Calculated properties

orthorhombic Ag5As (space group Cmmm) by DFT (r2SCAN) → bare intraband plasma frequency ħω_p 5.64 eV, lowest principal unscreened plasma frequency 5.18 eV, plasmonic FOM (−Re ε/Im ε) at 633 nm 0.74, solar absorptivity of the opaque material 32 %, fraction of daylight transmitted by a 10-nm-thick film 29 %, bandwidth of hyperbolic dispersion 0.00 eV